| Compound | Space group | System | Method | Remark | Result |
|---|---|---|---|---|---|
| Fe_Mo–H_ad complex in free-standing monolayer 2H-MoS2 | - | - | r2SCAN+rVV10 | not checked against measurements | binding energy (positive if they attract) (between neutral defects) 1.62 eV |
| gaseous 1,3-diisopropyltriazene (Htriaz) | - | C atom (bonded to 3 H and C; C-C 1.52 Å; one of 2 alike), molecule in isolation | HSE06 ΔSCF on r2SCAN+rVV10 geometries | - | core-level C 1s binding energy (from the vacuum level, calibrated to one measured line) 290.22 eV; core-level C 1s binding-energy shift (relative to C bonded to 4 H in gaseous CH4) -0.62 eV |
| gaseous BFBr2⁺ | - | doublet, cation of: dibromofluoroborane | ωB97X-D3(BJ) | - | harmonic wavenumber (mode 1 of 6 in ascending order) 166 cm-1; harmonic wavenumber (mode 2 of 6 in ascending order) 257 cm-1; harmonic wavenumber (mode 3 of 6 in ascending order) 413 cm-1; harmonic wavenumber (mode 4 of 6 in ascending order) 465 cm-1; harmonic wavenumber (mode 5 of 6 in ascending order) 644 cm-1; harmonic wavenumber (mode 6 of 6 in ascending order) 1517 cm-1 |
| TaCl adsorbed on N-terminated ε-TaN(10-11) | - | - | optB88-vdW//rev-vdW-DF2 | the same calculation in rev-vdW-DF2 missed its lab check | formation energy (against Ta(s), HCl(g) and H2(g)) -1.51 eV |
| the first transition state in the aqueous oxidation of the Si-Si bond of Si(BH3⁻)(SiH3)(OH)-SiH3 (a cluster model of silicon with boron) by HO2⁻ | - | 3 further explicit waters, etchant at 1 mol/L, multistep oxidation; at this point: Si-O forms | ωB97M-V/SMD//B3LYP-D4 | continuum solvation is poor at so high a charge | Si-Si Wiberg bond order (bond to the leaving group) 0.93; intrinsic atomic orbital charge on the central Si 0.64 e; intrinsic atomic orbital charge on the leaving Si 0.37 e |
| a vacancy of Pt in free-standing monolayer 1T-PtS2 | - | - | HSE06 | the defect holds the carrier little better than the perfect sheet does; an unsure charge correction; such values missed their lab check | transition level above valence band (-1/-2) 2.96 eV; transition level below conduction band (-1/-2) -0.27 eV; transition level relative to the vacuum level (-1/-2) -4.05 eV |
| a-InGaZnO (In:Ga:Zn = 1:1:2) | - | O atom (bonded to 1 In, 1 Ga and 1 Zn; 2.61 Å from the defect) at interstitial H (charge -1; as a hydroxyl; nearest metals Ga at 2.4 Å, In at 2.6 Å, Zn at 2.9 Å, Ga at 3.1 Å and Ga at 3.3 Å) | HSE06 on r2SCAN geometries | such values missed their lab check; a learned potential made the glass; metals trap two of the electrons, and in HSE06 such forms are almost never as stable as charge +1; includes a lasting rearrangement of the glass; the sign means little, as η is near 1 | quadrupole coupling C_Q of ¹⁷O 4.84 MHz |
| HZO (HfZrO4) | P-1, triclinic | F at an interstitial site (F_i), atomically ordered alloy, growth limit most favourable to defect formation, fluorine chemical potential of -2.81 eV measured from the element | r2SCAN with HSE06 band edges | a lower state may be missing; the guest may have taken a host atom's site; not checked against measurements | formation energy with Fermi level at valence band top (charge +1) 0.50 eV |
| the gas-phase dissociation InMe3(C2H4)⁺ → InMe2(C2H4) + CH3⁺ | - | - | ωB97M-V//ωB97X-D3(BJ) | not checked against measurements | dissociation energy at 0 K 4.73 eV |
| single gas-phase pair of neutral Be and Co atoms | - | lowest-energy state found, zero impact parameter, as a function of c.m. collision energy | scalar-relativistic CCSD(T) | not checked against measurements; less sure, as one determinant describes the pair poorly | distance of closest approach (at 1 eV) 1.461 Å; distance of closest approach (at 3 eV) 1.342 Å |
| Al(N(CH3)2)2Cl → Al(N(CH3)2)Cl + N(CH3)2 (all species adsorbed, Al3Sc(111), Al/Sc termination) | - | - | r2SCAN+rVV10//rev-vdW-DF2 | this method puts whole depositions too far uphill | reaction energy (each species adsorbed separately) 0.19 eV |
| boron adatom on boron-precovered rhodium (111) (23.8 × 10¹⁴ preadsorbed atoms/cm²) | - | A = 1.01 nm² | r2SCAN+rVV10//rev-vdW-DF2 | the same calculation in rev-vdW-DF2 missed its lab check on clean surfaces; the surface itself rearranges; the layer has a lower arrangement that the search missed; the slab's lower magnetic state isn't used | formation energy (against BH3(g) and H2(g)) -1.99 eV; change in adsorption energy from the clean surface (positive if weaker) -0.55 eV |
| purple plague (AuAl2) | Fm-3m, cubic | Cl at an interstitial site (Cl_i), Cl at its most stable position, relative to Cl2 gas | r2SCAN+rVV10 on rescaled r2SCAN geometries | not checked against measurements | solution energy (without zero-point energy) 2.11 eV; solution energy (with zero-point energy from r2SCAN) 2.12 eV |
| lone Ir ad-atom on Cu(111) | - | - | RPBE | the same calculation in r2SCAN+rVV10 missed its lab check on barriers | hopping diffusion barrier in the easiest direction 0.079 eV |
| pseudomorphic Si0.75Ge0.25(001)-2×1 on the Si lattice (−1.0% strain), with co-adsorbed H on sites surrounding the reaction site | - | reaction SiH2Cl2(g) → SiH2Cl* + Cl* (dissociative adsorption; SiH2Cl goes to the Ge atom and Cl to the Si atom) at the two atoms of one dimer (bare Si and bare Ge), surface supercell of 2.36 nm² | RPBE//r2SCAN+rVV10 | r2SCAN+rVV10 missed its lab check on barriers; a barrierless path may exist; one random arrangement of the alloy | activation barrier (from the adsorbed state) 0.21 eV; transition-state energy (relative to the separated reactants) 0.35 eV; reverse barrier 1.63 eV; overall barrier (largest rise from any state to a later one) 0.35 eV |
| gas-phase dissociative electron attachment e⁻ + RuMeCl3 → RuCl3 + CH3⁻ | - | - | ωB97M-V//ωB97X-D3(BJ) | not checked against measurements; a ground state's spin is unsure | thermochemical threshold energy at 0 K 1.99 eV |